DFT results

At the HSE06 hybrid DFT level, an interstitial Ag atom in α-quartz SiO2 (charge 0, spin 1/2, about C2 symmetry, nucleus: O with 2 Si at 1.63 to 1.64 Å and 1 Ag at 2.36 Å, 2.36 Å from the atom with the most spin, mean of 2 alike) (remark: this charge is never the stable one) shows a ¹⁷O isotropic hyperfine coupling constant of -19.8 MHz, an anisotropic ¹⁷O hyperfine coupling constant b (A∥ = a + 2b) of -1.72 MHz, an electric quadrupole interaction constant eQV_zz/h of O-17 of -5.45 MHz, an electric field gradient asymmetry parameter of 0.42, a spin-up minus spin-down electron count in the atom's Voronoi cell of 0.016 electrons and a Ns↑ − Ns↓ in the atom's PAW sphere of 0.002 electrons.